Simulation summary

[DFT-r2SCAN] Pca2₁ ZrO2 with 6.25% Y on cation sites and 3.12% Cl on anion sites, stress-free, one Zr30Y2O62Cl2 SQS, monodomain, 1 = long axis, 3 = polarization direction with fluorite as the nonpolar reference (remark: not checked against measurements): second-order elastic constant C44 = 78 GPa, second-order elastic constant C55 = 77 GPa, second-order elastic constant C66 = 109 GPa